DFT results

HfSSe (C2/m), sheet, 5 layers / PBE+D3(BJ) (remark: doubtful) / CBM effective mass: 0.33 m_0
zirconium nitride chloride (R-3m) / DFT-LDA / CBM effective mass: 0.87 m_0
Mg6SeSTe4 (Cm) / r2SCAN meta-GGA (remark: doubtful) / CBM effective mass: 0.26 m_0
Bi2Te2S (R-3m), sheet, 3 layers / DFT-LDA / CBM effective mass: 0.07 m_0
In3AlGa4As8 (Pm) / DFT (PBEsol) / CBM effective mass: 0.03 m_0
H5AsP2O10 (P-1) / r2SCAN+D3(BJ) / CBM effective mass: 0.93 m_0
magnesium metasilicate (C2/m) / revPBE / CBM effective mass: 0.44 m_0
Bi3SbTe6 (Cm) / r2SCAN+D3(BJ) / CBM effective mass: 0.12 m_0
Cd3HgZnSe5 (Cm) / DFT (PBE) (remark: doubtful: the gap is so narrow that the bands may be inverted) / CBM effective mass: 0.03 m_0
Ba2WTeO8 (I-4) / revPBE / CBM effective mass: 1.10 m_0
TiSnSe4O12 (P-1) / DFT (PBEsol) / CBM effective mass: 2.27 m_0
Zn2Hg2S3Se (Pmm2) / DFT (PBE) (remark: doubtful: the gap is so narrow that the bands may be inverted) / CBM effective mass: 0.04 m_0
Sn2S3Se (Cm), sheet, 1 layer / rev-vdW-DF2 (remark: doubtful) / CBM effective mass: 0.36 m_0
scandium niobate (Cmc21) / DFT (PBE) (remark: doubtful) / CBM effective mass: 1.54 m_0
rhombohedral boron nitride, 2D slab, 2 layers / LDA (VWN) / CBM effective mass: 0.50 m_0
CaBaHfZrO6 (Pm) / DFT (PBEsol) / CBM effective mass: 0.64 m_0